Simulation summary

Task: estimate the r²SCAN result for ordered HgS₀.₂₅Se₀.₂₅Te₀.₅ (space group R3m) (remark: without LO-TO splitting).
Answer: highest Γ-point phonon frequency 236 1/cm

Task: estimate the r²SCAN result for Ruddlesden-Popper Ba2SnO4 (space group I4/mmm) (+3% shear strain between [001] and [100]) (remark: without LO-TO splitting).
Answer: highest Γ-point phonon frequency 605 1/cm

Task: estimate the GGA-PBEsol result for Hg2 Mg1 O3 (space group Immm) (remark: without LO-TO splitting).
Answer: highest Γ-point phonon frequency 458 1/cm

Task: estimate the DFT-LDA result for Ag2 Se4 W1 (space group I4̄2m) (remark: without LO-TO splitting).
Answer: highest Γ-point phonon frequency 289 1/cm

Q: What does PET-OMat-S+D3(BJ) (machine-learned potential) give for ordered Rb₀.₅Na₀.₅Mg₀.₂₅Zn₀.₇₅As (space group Fmm2) (remark: without LO-TO splitting)?
A: The highest Γ-point phonon frequency is 305 1/cm.

Task: estimate the GGA-PBEsol result for In1 Mg7 (space group P6̄m2) (remark: without LO-TO splitting).
Answer: highest Γ-point phonon frequency 260 1/cm

Task: estimate the PET-OMat-S (machine-learned potential) result for As1 Ge1 Na1 (space group R3m) (remark: without LO-TO splitting).
Answer: highest Γ-point phonon frequency 260 1/cm

Q: What does PET-MAD-S 1.6+D3(BJ) (machine-learned potential) give for Cd1 N2 Si1 (space group I4̄2d) ((001) biaxial strain, ε = -1.2%) (remark: without LO-TO splitting)?
A: The highest Γ-point phonon frequency is 933 1/cm.

Q: What does r²SCAN give for InAlWO6 (space group P-31c) (+1% biaxial strain in the (0001) plane) (remark: without LO-TO splitting)?
A: The highest Γ-point phonon frequency is 818 1/cm.

Task: estimate the GGA-PBEsol result for Fe3Ge (space group Fm-3m) (+2% biaxial strain in the (110) plane) (remark: without LO-TO splitting).
Answer: highest Γ-point phonon frequency 271 1/cm

Q: What does r²SCAN give for Fe1 In3 (space group P4₂/mnm) (remark: doubtful: a missing or small moment may come from starting with too little spin, or none; without LO-TO splitting)?
A: The highest Γ-point phonon frequency is 263 1/cm.

Task: estimate the PET-OMAD-S (machine-learned potential) result for Mg4ZnS3Se2 (space group R3m) (remark: without LO-TO splitting).
Answer: highest Γ-point phonon frequency 389 1/cm

Q: What does PET-OMAD-S (machine-learned potential) give for Al3PNSb (space group P3m1) (remark: without LO-TO splitting)?
A: The highest Γ-point phonon frequency is 713 1/cm.

Task: estimate the WC result for Hf2InGa (space group P4/mmm) (remark: without LO-TO splitting).
Answer: highest Γ-point phonon frequency 215 1/cm

Task: estimate the SevenNet-l3i5+D3(BJ) (machine-learned potential) result for CsRb3Te2 (space group P-4m2) (remark: without LO-TO splitting).
Answer: highest Γ-point phonon frequency 83 1/cm

Q: What does r²SCAN give for ordered GaP₀.₂₅As₀.₅Sb₀.₂₅ (space group P4̄m2) (remark: without LO-TO splitting)?
A: The highest Γ-point phonon frequency is 343 1/cm.